When Sr₆Au₅Bi (Cmmm, #65) is calculated with r2SCAN, the real part of the dielectric constant at a wavelength of 633 nm is -5.8 and the absorptive part ε2 of the complex permittivity for 633 nm light is 12.